First-principles data

Sc2PdAl3 (R-3m); r²SCAN; unscreened Drude ħω_p 4.50 eV; lowest bare plasma energy over all polarisations 4.37 eV; lowest plasmon excitation energy 15.62 eV; −ε1/ε2 at 633 nm 0.44; solar-weighted absorptance of an optically thick sample 39 %; daylight transmittance of a 10 nm film 33 %
KLi4Ag3F12 (Im-3); r²SCAN; bare plasma frequency ωpl 0.11 eV; √⟨v_F²⟩ 0.07 ×10⁵ m/s; product of resistivity and mean free path 275 ×10⁻¹⁶ Ω m²; transport spin polarization 100 %
K3ScS3 (C2/m); r²SCAN+rVV10; average K Bader charge 0.81 e; average Sc Bader charge 1.78 e; average S Bader charge -1.41 e
Ba3BiAs4 (Immm); r²SCAN+rVV10; atomic volume 33.3 Å³/atom
FrYTe2 (R-3m); r²SCAN+rVV10; heat of formation -1.63 eV/atom
CsYCoCl6 (C2); r²SCAN+U+rVV10; hole effective mass along [010] 6.5 m_0; hole effective mass at 12° from the a* axis 8.3 m_0; hole effective mass at 12 degrees from the crystallographic c direction 12 m_0
MgMnB4 (Cmmm); r²SCAN; Im ε_inter at ħω = 0.5 eV 11; Im ε_inter at ħω = 0.75 eV 13; Im ε_inter at ħω = 1 eV 16; Im ε_inter at ħω = 1.25 eV 12; Im ε_inter at ħω = 1.5 eV 14; Im ε_inter at ħω = 2 eV 18
KAuZrTe3 (P21/m); r²SCAN+rVV10; electron occupation of the 5s subshell per tellurium atom 1.8; normalized first moment of the occupied Te 5s projected density of states about the VBM -11.47 eV; electron occupation of the 5p subshell per tellurium atom 4.6; normalized first moment of the occupied Te 5p projected density of states about the VBM -2.88 eV
Sr2CaRh4Sb3 (P-4m2); r²SCAN; Im ε_inter at ħω = 0.5 eV 43; Im ε_inter at ħω = 0.75 eV 34; Im ε_inter at ħω = 1 eV 33; Im ε_inter at ħω = 1.25 eV 20; Im ε_inter at ħω = 1.5 eV 12; Im ε_inter at ħω = 2 eV 14
Ag2SiTe3 (P21/c); r²SCAN+rVV10; electron effective mass m* 0.55 m_0
CsTlSb (P-1); r²SCAN+rVV10; optical reflectivity R at 450 nm 43 %; optical reflectivity R at 550 nm 35 %; optical reflectivity R at 633 nm 32 %; optical reflectivity R at 650 nm 32 %
Sc2Zn16Ge (R3m); r²SCAN; electron occupation of the 4p subshell per germanium atom 3.9; mean energy of the filled germanium 4p states measured from the Fermi level -3.75 eV
caesium zirconate (Cmcm); r²SCAN; hole effective mass along c 2.0 m_0; hole effective mass along [010] 5.9 m_0; effective hole mass parallel to a 13 m_0
MgCrV(PO4)2F2 (P1); r²SCAN+U; effective mass mn* for electrons 3° away from the a axis 1.8 m_0; electron effective mass at 4° from the normal to the ac plane 19 m_0
Y2OTe2 (C2/m); r²SCAN+rVV10; mean Bader basin volume V_Bader of Y 15.0 Å³; mean Bader basin volume V_Bader of O 13.9 Å³; mean Bader basin volume V_Bader of Te 39.1 Å³
RaMg2Bi2 (P-3m1); r²SCAN + SOC; energy separation of the spin-split valence bands 0.00 meV; valence-band spin-splitting coefficient α 0.00 eV Å; spin-orbit-induced spin splitting in the conduction band 0.00 meV; coefficient α of the linear-in-k spin splitting in the conduction band 0.00 eV Å